a (100)-oriented Ba₅Nb₂O₁₀ surface [Cmc2₁, no. 36] was studied in r2SCAN meta-GGA, where its specific surface energy equals 0.67 J m⁻².

Within HSE06 hybrid DFT, LaSbO₄ [P2₁/c, no. 14] is found to have a calculated bandgap of 4.96 eV.

Within r2SCAN+rVV10, Ba₃Sn₂ [R3̄, no. 148] (remark: the magnetic order is undecided) is found to have a maximum local magnetic moment of 0.03 Bohr magnetons, a magnetization of 0.02 T and a Fermi-level spin polarization magnitude of 8 %.

Within r2SCAN+U, the (131) surface of Mn3V2O8 [Cmce] is found to have a specific surface energy of 0.76 J m⁻².

Within r2SCAN+U, Li3CuO3 [P42/mnm] is found to have an atomic volume of 9.6 Å³ per atom.

Li₂SrCoO₄ [I4̄2m, no. 121] was studied in r2SCAN meta-GGA, where its bulk modulus B equals 89 GPa.

TaPd₂₃Sb₁₂Te₁₂ [R3, no. 146] was studied in r2SCAN meta-GGA, where its total magnetic moment per atom equals 0.00 Bohr magnetons per atom.

Within HSE06 hybrid DFT, pyrochlore Y₂Ge₂O₇ is found to have a calculated E_g (direct) of 5.39 eV, a calculated density of 5.97 g/cm3 and a decomposition energy ΔE_d (compound minus competing phases) of 11 meV per atom.

Within r2SCAN meta-GGA, a (103)-oriented BaCu₂In₅ surface [Immm, no. 71] is found to have a work function of 3.79 eV.

RbLiTe [P4/nmm, no. 129] was studied in HSE06 hybrid DFT, where its calculated bandgap equals 3.08 eV.

Within r2SCAN meta-GGA, a (001)-oriented ScPd₅Sb surface [P4/mmm, no. 123] is found to have a specific surface energy of 1.22 J m⁻².

Within r2SCAN meta-GGA, a (101̄0)-oriented Cu₁₈Sc₁₇AlO₃₆ surface [P3̄m1, no. 164] is found to have an E_vac − E_VBM of 4.89 eV.

Te2O5 [P21] was studied in r2SCAN with spin-orbit coupling, where its E_g (r2SCAN+SOC) equals 2.45 eV.

Li₇FeTa₈O₂₄ [P1, no. 1] was studied in HSEsol, where its formation energy equals -2.69 eV atom⁻¹.

Within r2SCAN+rVV10, Li2HfO3 [C2/m] is found to have an atomic volume of 10.5 Å³ per atom.

Within r2SCAN+rVV10, at 300 K with vibrations, stannite Cu₂CdGeTe₄ is found to have an equilibrium volume at room temperature (r2SCAN + phonons) of 28.43 Å³ per atom.